A dilute solid solution of rhodium in Mg$_7$RuY$_3$ (P6$_3$/mmc) was studied in r2SCAN (remark: it replaces Ru; with a chemical potential of -0.75 eV for the replaced atom), where its solution energy E$_{sol}$ (elemental solute reference) equals -1.66 eV.

An O–Sc defect pair (O$_{N}$–Sc$_{Al}$) in wurtzite AlN was studied in r2SCAN, where its association energy for (O$_{N}$-Sc$_{Al}$)[1+] formed from O$_{N}$[1+] + Sc$_{Al}$[0] (positive means attraction) equals 0.35 eV, its association energy for (O$_{N}$-Sc$_{Al}$)[0] formed from O$_{N}$[0] + Sc$_{Al}$[0] (positive means attraction) equals 0.84 eV and its association energy for (O$_{N}$-Sc$_{Al}$)[1-] formed from O$_{N}$[1-] + Sc$_{Al}$[0] (positive means attraction) equals 0.65 eV.

Within r2SCAN, an Al–vacancy defect pair (Al$_{Ga}$–V$_{Ga}$) in β-Ga$_2$O$_3$ (remark: the host may rearrange around Al_Ga–v_Ga(-2); Al_Ga–v_Ga can rearrange into a lower defect) is found to have an E(1-/2-) - E$_{VBM}$ of 1.29 eV and an E(2-/3-) - E$_{VBM}$ of 1.25 eV.

Within r2SCAN, a (001)-oriented surface of Ba$_2$O$_3$Zn (C2/c) (O termination above Ba) is found to have an energy of occupied surface states above the valence band maximum of 0.22 eV, an unoccupied surface-state position below the conduction band edge of 0.33 eV and a half the trace of the surface stress tensor (tensile positive) of 0.9 N/m.

Within r2SCAN with HSE06 band edges, a N dopant on an O site in yavapaiite-type BaO$_8$P$_2$Sn (site 8j at 0.02 0.26 0.31) is found to have an E(0/1-) - E$_{VBM}$ of 2.68 eV and an E$_{CBM}$ - E(0/1-) of 3.26 eV.

A (010)-oriented surface of MgNi$_2$O$_3$ (Immm) (MgNi$_2$O$_3$ termination above MgNi$_2$O$_3$) was studied in r2SCAN+U, where its unoccupied surface-state position below the conduction band edge equals 0.56 eV and its half the trace of the surface stress tensor (tensile positive) equals 3.5 N/m.

A (211)-oriented surface of Al$_7$O$_{16}$Sr$_6$ (I$\bar{4}$3d) (half a plane of O termination above O and SrO$_2$ and, on the other side, half a plane of O termination above O and Sr) was studied in r2SCAN, where its averaged surface energy E$_{surf}$ equals 1.19 J/m² and its azimuthally averaged mean surface stress (tensile > 0) equals 0.2 N/m.

Within r2SCAN with HSE06 band edges, an interstitial H atom in foordite (Nb$_2$O$_6$Sn) (in the growth that favours it most) is found to have a formation energy in the +1 charge state with the Fermi level at the valence band maximum of -0.48 eV and a formation energy in the -1 charge state with the Fermi level at the valence band maximum of 3.98 eV.

Within HSE06, a (101)-oriented surface of Cl$_4$GdLi (I4$_1$/a) (Cl termination above Li, from the bulk band edges) is found to have an E$_{vac}$ − E$_{CBM}$ of 2.95 eV.

A W dopant on a Ta site in weberite-type O$_7$TaY$_3$ (C222$_1$) was studied in HSE06, where its E(1+/0) - E$_{VBM}$ equals 3.20 eV, its E$_{CBM}$ - E(1+/0) equals 1.94 eV, its E(2-/3-) - E$_{VBM}$ equals 4.24 eV and its E$_{CBM}$ - E(2-/3-) equals 0.90 eV.

Within r2SCAN+U, a neutral Fe-site vacancy in Fe$_4$O$_{11}$Sr$_4$ (Cmmm) (site 4h at 0.25 0 0.5, Fe-rich) is found to have an E$_{form}$ of 6.21 eV.

A dilute Pd solute in epsilon-Ag3Sn (Pmmn) was studied in r2SCAN (remark: it replaces Ag), where its dissolution energy at saturation equals 0.30 eV and its solute relaxation volume equals -4.4 Å³ per solute atom.